Simulation summary

DFT-HSE06 run on AlN (aluminum nitride), Al-site Mg next to Al-site Y, charge +1, spin 1, about C1 symmetry, nucleus: Al with 4 N at 1.86 to 1.90 Å, 3.31 Å from the atom with the most spin (remark: the isotropic part lacks core polarization) finished: isotropic ²⁷Al HFCC = -14.7 MHz, ²⁷Al dipolar hyperfine coupling b (A_∥ = a_iso + 2b) = 0.49 MHz
DD-PBE0 on HSE06 geometries run on sapphire (aluminium oxide), Al-site C next to O-site C, charge 0, spin 1/2, about C1 symmetry, nucleus: Al with 5 O at 1.84 to 2.00 Å and 1 C at 2.06 Å, 2.06 Å from the atom with the most spin (remark: the isotropic part lacks core polarization) finished: isotropic ²⁷Al HFCC = 59.7 MHz, ²⁷Al dipolar hyperfine coupling b (A_∥ = a_iso + 2b) = 8.93 MHz